With r2SCAN, we obtain for an O atom (bonded to 2 In and 2 Ga at 1.89 to 2.34 Å) in low-density a-InGaZnO$_4$ (ρ = 4.75 g/cm³) (pristine, quenched model 6) (remark: such values missed their lab check; a learned potential made the glass) a ¹⁷O quadrupole coupling C_Q (eQV_zz/h) of 1.75 MHz and an asymmetry parameter of the nuclear quadrupole interaction of 0.55.